Computed values

Within DFT-r2SCAN, Ge3 Hf2 Sc1 (Pnma, orthorhombic) is found to have a density of 9.32 g/cc, an energy above the convex hull of competing phases of 13 meV per atom, a cohesive energy per atom of 5.48 eV atom⁻¹ and a density of states at the Fermi energy of 0.44 per eV per atom.
Within r2SCAN+rVV10, Al2 Li2 N2 O2 Sr1 (P4_2/m, tetragonal) is found to have a density of 3.60 g/cc, an energy above the convex hull of competing phases of 10 meV per atom and a cohesive energy per atom of 5.19 eV atom⁻¹.
Bi3 Mn2 S7 Sb1 Se1 (P2_1/m, monoclinic) was studied in r2SCAN+rVV10, where its density equals 5.99 g/cc, its energy above the convex hull of competing phases equals 23 meV per atom and its cohesive energy per atom equals 3.56 eV atom⁻¹.
Ca1 Hg1 P2 Sn2 (P-3m1, trigonal) was studied in r2SCAN+rVV10, where its density equals 6.03 g/cc, its cohesive energy per atom equals 3.30 eV atom⁻¹ and its density of states at the Fermi energy equals 0.30 per eV per atom.
Within r2SCAN+rVV10, As2 Ga2 In2 O11 (P321, trigonal) is found to have a density of 5.55 g/cc, an energy above the convex hull of competing phases of 184 meV per atom and a cohesive energy per atom of 4.50 eV atom⁻¹.